Computed values

wurtzite ZnO (P6_3mc), nitrogen interstitial, charge +1, spin 1, about Cs symmetry, nucleus: Zn with 3 O at 1.92 to 1.93 Å and 1 N at 2.07 Å, 2.07 Å from the atom with the most spin, mean of 2 alike | DD-PBE0 on HSE06 geometries | ⁶⁷Zn electric quadrupole coupling e²qQ/h: 37.2 MHz | Voronoi spin population of the atom: 0.050 electrons